Simulation summary

## baddeleyite-type hafnium oxide, Zr_Hf-H_i associate, total magnetization (μB): 1 for q = 0, 0 for q = -1, metastable minimum for q = 0
r²SCAN results
remark: one charge is never the lowest (negative U); the host also self-traps holes; such barriers missed their lab check, and real ones can be far lower
Marcus activation energy for hole capture by the defect in charge state -1: 0.01 eV

## silicon (Si), Pt_Si-Na_i associate, total spin moment of 0 μB in the +1 charge state and 1 μB in the 0 charge state
HISS results
remark: the spin is unsure; other motions may carry the capture; the carrier changes its orbital on the way; such barriers missed their lab check, and real ones can be far lower
Marcus activation energy for hole capture by the defect in charge state 0: 0.32 eV